DFT results

Formula, Space group, System, Method, Remark, Result
CuZn2, No. 129, under biaxial strain of -1.2% in the (001) plane, PBEsol, without LO-TO splitting, highest-frequency Γ mode without LO–TO splitting 224 cm-1
HfSnSe2Te2, P-3m1, -2.4% uniaxial strain along [0001], rev-vdW-DF2, without LO-TO splitting, highest-frequency Γ mode without LO–TO splitting 231 cm-1
SrSn3O4, P-62c, -, r²SCAN, -, cell volume per atom 18.2 Å^3/atom
In2Pd, No. 140, under biaxial strain of +0.8% in the (100) plane, r²SCAN, -, cell length c 5.748 Å; density 9.008 g/cm³; ⟨dNN⟩ 2.830 Å; minimum first-shell coordination distance d_min of In 2.830 Å; maximum distance from In to its first-shell neighbors 3.640 Å; strain perpendicular to the (100) plane -0.863 %
BiInRb2I6, No. 148, -, r²SCAN, -, CBM effective mass 0.24 mₑ
CsRbHOCl, P1, "+1.5% biaxial strain in the (001) plane, other dimensions held", HSE06, -, calculated energy gap 4.61 eV
CrC4, No. 58, using the CrB4 cell parameters, HSE06, -, average DOS within approximately ±0.4 eV of the Fermi level 0.252 states/eV per atom; frequency of the highest optical mode at Γ in the computed cell 1472 cm-1
CoTa4Si, No. 97, -, WC, -, average DOS within approximately ±0.2 eV of the Fermi level 0.902 states/eV per atom
Cu2SiTe3, No. 44, -, HSE06, -, calculated energy gap 0.00 eV
Rh2Ir, No. 71, -, PBEsol, -, average DOS within approximately ±0.2 eV of the Fermi level 1.094 states/eV per atom; mean magnitude of the group velocity on the Fermi surface 5.030 10⁵ m/s; orientationally averaged unscreened plasma frequency 8.463 eV; mean ρ0 × λ over crystal directions 4.337 10⁻¹⁶ Ω m²
Ga3InTe3Se, No. 156, under biaxial strain of -0.75% in the (0001) plane, r²SCAN+D3(BJ), -, strain perpendicular to the (0001) plane 0.407 %
Ti2CSi MAX phase, -, under biaxial strain of +1.5% in the (0001) plane, mBEEF, -, cell volume per atom 13.0 Å^3/atom
SnPtS2Te2, P3m1, -, LDA, -, average DOS within approximately ±0.2 eV of the Fermi level 0.421 states/eV per atom
Cs3SeO4F, P-43m, -, r²SCAN, -, CBM effective mass 0.51 mₑ
HgZnPt2Hf2, No. 12, under biaxial strain of -0.8% in the (001) plane, r²SCAN, without LO-TO splitting, highest-frequency Γ mode without LO–TO splitting 199 cm-1
Pb2AcNaSe3S, No. 71, -, PBEsol, -, CBM effective mass 0.13 mₑ
SnGe, No. 12, under an applied pressure of 4 GPa, r²SCAN, -, cell volume per atom 27.0 Å^3/atom
wurtzite BAs, No. 186, -3% uniaxial deformation along [0001], r²SCAN, -, mean transverse normal strain 0.197 %
ScI3, R-3, +1.5% biaxial strain in the (0001) plane, LDA, -, strain energy per atom 1.932 meV/atom; mean biaxial stress (tension positive) 0.602 GPa
TaBa2RbO5, No. 71, -, r²SCAN, -, cell volume per atom 17.8 Å^3/atom
omega-phase Ti, -, +1.5% uniaxial deformation along [0001], r²SCAN, without LO-TO splitting, highest-frequency Γ mode without LO–TO splitting 230 cm-1
TiZrS4, No. 2, -, r²SCAN, -, frequency of the highest optical mode at Γ in the computed cell 402.6 cm-1; excess enthalpy over a mechanical mixture of P21/c TiS2 and P21/c ZrS2 16.10 meV/atom
CdPt2YCa, No. 5, -, optB86b-vdW, -, average DOS within approximately ±0.4 eV of the Fermi level 0.479 states/eV per atom
SnAuSr, No. 194, -, OFR2, -, E_form -0.72 eV atom⁻¹